compound	symmetry	system	theory	remark	result
rock-salt HfN	-	(110) surface, 9.6 Å thick layer	GGA-PBE	-	surface formation energy 2.6 J/m2
ordered Mg₀.₅Zn₀.₅O	Cm	neutral Mg monovacancy (site 2 of 3), 36-atom supercell, referenced to the pure elements	GGA-PBEsol	-	formation energy E_f 8.4 eV
Ca₆Ge₂SO	C2/m	-	MACE-MPA-0 (machine-learned potential)	doubtful: the cell and its end members may not have kept one structure	ΔH_mix relative to Ca₃GeO (Imma) and Ca₃GeS (Imma) 41.62 meV/atom
hexagonal LiO	-	(112̄0) surface, 6.3 Å thick layer	HSE06@PBE	-	conduction band minimum below the vacuum level 1.3 eV